Hg2STe [R3m] was studied in DFT-PBEsol, where its unit cell dimension a equals 4.383 Å, its length of lattice vector c equals 21.63 Å, its calculated density equals 7.767 g cm⁻³, its mean distance to the closest neighbouring atom equals 2.612 Å and its shortest interatomic distance equals 2.520 Å.
Within DFT-PBE, VTaO₅ [No. 11] is found to have a unit cell dimension a of 3.967 Å, a b-axis length of 3.744 Å, a length of lattice vector c of 12.48 Å, a calculated density of 5.586 g cm⁻³, a mean distance to the closest neighbouring atom of 1.801 Å and a ∠(a, c) of the conventional cell of 90.11 deg.
ZrSnTe4 [P2/m] was studied in PBE+D3(BJ), where its unit cell dimension a equals 6.327 Å, its b-axis length equals 3.910 Å, its length of lattice vector c equals 7.336 Å, its calculated density equals 6.591 g cm⁻³, its mean distance to the closest neighbouring atom equals 2.898 Å and its ∠(a, c) of the conventional cell equals 90.61 deg.
Within DFT-PBEsol, Cd_{Ga} in Al₂GaN₃ [No. 156] (1 out of 4) is found to have a unit cell dimension a of 3.142 Å, a length of lattice vector c of 7.785 Å, a mean dopant–neighbour distance over the 4 closest atoms of 2.154 Å and a volume change per atom of 2.926 %.